Formula & Method & Remark & Through-sheet diffusion barrier from where the atom lands [eV] \\
\hline
single Hf atom on defective monolayer h-BN (free-standing, 4-atom vacancy: one B and its three first neighbours) & r2SCAN+rVV10 & not checked against measurements; the atom falls into the opening, which then holds it; leaving the opening costs more & 0.00 \\